{"formula": "RhPtGe", "sg": "P-62m", "xc": "r²SCAN", "shear modulus of elasticity [GPa]": 35, "Young's modulus [GPa]": 98}
{"formula": "BaCd2As2", "sg": "I4/mmm", "xc": "HSEsol", "formation energy [eV/atom]": -0.71}